CdI2-type SiS2 [P-3m1], +2.25% shear strain between [0001] and [11-20] by HSE06+D3 → theoretical band gap 2.24 eV
ZrNbAl6 [#38], on the lattice of ZrNbZn6 by hybrid DFT (HSE06) → theoretical band gap 0.00 eV
TiSn3O8 [#71], +2% biaxial strain in the (001) plane by DD-PBE0 → theoretical band gap 3.53 eV
Rh3Pt4 [#71], -2.4% uniaxial strain along [001] by DFT (r2SCAN) → theoretical band gap 0.00 eV
Mg3V2O8 [#166] by WC → theoretical band gap 3.05 eV; vs experiment: Mg3V2O8 (Cmce): optical gap 3.85 eV (fundamental absorption boundary, optical absorption)
orthorhombic BaTiO3, +4.5% shear strain between [010] and [100] by WC → theoretical band gap 2.32 eV; vs experiment: unstrained BaTiO3 (tetragonal, P4mm): band gap 3.26 eV (298 K)
SnMo2S5Te [#156] by DFT (LDA) → theoretical band gap 0.00 eV
Mn4OsGe [#65] by hybrid DFT (HSE06) → theoretical band gap 0.00 eV